Computed values

When an inhibitor layer of acetone (bound by acetone → C3H5O* + ½ H2) on pristine Cu(111) (A = 1.48 nm² per cell) is calculated with rev-vdW-DF2//r2SCAN+rVV10 (remark: r2SCAN+rVV10 missed its lab check on layers' densities and losses), the reaction energy per added molecule from 0 to 0.7 per nm² is 0.11 eV, the reaction energy per added molecule from 0.7 to 1.3 per nm² is 0.09 eV, the reaction energy per added molecule from 1.3 to 2 per nm² is 0.12 eV, the reaction energy per added molecule from 2 to 2.7 per nm² is 0.05 eV, the reaction energy per added molecule from 2.7 to 3.4 per nm² is -0.01 eV and the reaction energy per added molecule from 3.4 to 4 per nm² is 0.16 eV.
We ran rev-vdW-DF2 on an ordered monolayer of the aminosilane C15H35NSi (O-H* + R-SiMe2(NMe2) → O-SiMe2R* + HNMe2, R = undecyl) on α-quartz SiO2(0001) with 9.7 geminal silanols per nm² (remark: not checked against measurements; a small difference, which magnifies errors) and found that its ΔE per added molecule (1.95 → 2.44 molecules/nm², ΔE < 0 favorable) is -0.7 eV and its ΔE per added molecule (2.44 → 3.25 molecules/nm², ΔE < 0 favorable) is 0.1 eV.
When an ordered monolayer of the alcohol C4H10O (R-OH → RO* + H*, R = butyl, H* on a surface anion) on pristine α-Al<sub>2</sub>O<sub>3</sub>(0001) is calculated with BEEF-vdW on rev-vdW-DF2 geometries (remark: not checked against measurements; a small difference, which magnifies errors; at one density or more, protons moved, so the layer isn't quite the equation's product; at one density or more, a surface atom has sunk, which raises the work function, and another form may be as low), the ΔE per added molecule (2.56 → 3.41 molecules/nm², ΔE < 0 favorable) is -1.9 eV and the ΔE per added molecule (3.41 → 5.11 molecules/nm², ΔE < 0 favorable) is -1.6 eV.
We ran rev-vdW-DF2//r2SCAN+rVV10 on an inhibitor layer of 1,2-ethanedithiol (bound by ethanedithiol + OH* → C2H5S2* + H2O) on amorphous HfO2 with 6.7 OH per nm² (1.19 nm² cell) (remark: r2SCAN+rVV10 missed its lab check on layers' densities and losses; one patch of a glass that a learned potential made) and found that its reaction energy per added molecule from 0 to 0.8 per nm² is -0.18 eV, its reaction energy per added molecule from 0.8 to 1.7 per nm² is -0.12 eV and its reaction energy per added molecule from 1.7 to 2.5 per nm² is -0.46 eV.
When an inhibitor layer of pinacolborane (bound by HBpin → BC6H12O2* + ½ H2) on pristine W(110) (A = 1.48 nm² per cell) is calculated with rev-vdW-DF2//r2SCAN+rVV10 (remark: r2SCAN+rVV10 missed its lab check on layers' densities and losses; this form may be reached only by further steps), the reaction energy per added molecule from 0 to 0.7 per nm² is -1.92 eV, the reaction energy per added molecule from 0.7 to 1.3 per nm² is -1.98 eV, the reaction energy per added molecule from 1.3 to 2 per nm² is -1.78 eV and the reaction energy per added molecule from 2 to 2.7 per nm² is -0.71 eV.
We ran RPBE//r2SCAN+rVV10 on an inhibitor layer of butylphosphonic acid (bound by BuPO3H2 → PC4H10O3* + ½ H2) on pristine Mo(110) (A = 1.54 nm² per cell) (remark: r2SCAN+rVV10 missed its lab check on layers' densities and losses) and found that its reaction energy per added molecule from 3.9 to 4.6 per nm² is -0.25 eV, its reaction energy per added molecule from 4.6 to 5.2 per nm² is 1.25 eV and its reaction energy per added molecule from 5.2 to 5.9 per nm² is 3.20 eV.
We ran optB88-vdW//r2SCAN+rVV10 on an inhibitor layer of 1,2,4-triazole (bound by triazole → C2H3N3*) on pristine Ru(0001) (A = 1.57 nm² per cell) (remark: r2SCAN+rVV10 missed its lab check on layers' densities and losses) and found that its reaction energy per added molecule from 3.8 to 4.4 per nm² is -1.80 eV.